DFT results

[DFT-PBEsol] BeIn5O8 in F-43m: E_f = -1.60 eV/atom
[DFT-r2SCAN] Cu4Pb2SeSTe4 in Cm: E_f = -0.20 eV/atom